First-principles data

At the DFT (PBE) level, MgGeO3 [I4/mcm] (at 10 GPa) shows an electron effective mass of 0.32 mₑ.

At the DFT (PBE) level, MgZn5Se6 [Pmm2] (remark: doubtful: the cell isn't fully relaxed) shows an electron effective mass of 0.10 mₑ.

At the DFT (PBE) level, Li2TaNbO6 [C2] (-0.5% uniaxial strain along [010]) (remark: doubtful) shows an electron effective mass of 4.28 mₑ.

According to DFT (PBEsol), CdZn3Te4 [Cm] (-2.25% biaxial strain in the (001) plane, other dimensions held) has an electron effective mass of 0.09 mₑ.

According to PBE+D3(BJ), In3SbS2Se4 [Cm] (remark: doubtful) has an electron effective mass of 0.39 mₑ.

According to optB88-vdW, Li2ZnSnSe4 [I-4] (-1% biaxial strain in the (001) plane) has an electron effective mass of 0.25 mₑ.

At the DFT (LDA) level, Sc2Ge2O5 [P-3m1] shows an electron effective mass of 0.63 mₑ.

According to DFT (PBE), GeSi2O6 [C2] (-1.2% uniaxial strain along [100]) has an electron effective mass of 0.54 mₑ.

At the DFT (LDA) level, Rb2GeSe3 [C2/m] (-1.6% uniaxial strain along [001]) shows an electron effective mass of 0.91 mₑ.

According to DFT (PBE), GaYBN3 [P3m1] has an electron effective mass of 0.23 mₑ.

According to r2SCAN+D3(BJ), CuTe2I [P21/c] (+6.75% shear strain between [001] and [010]) (remark: doubtful) has an electron effective mass of 0.79 mₑ.

At the DFT (PBEsol) level, Ag2Ta4O11 [R-3c] shows an electron effective mass of 0.47 mₑ.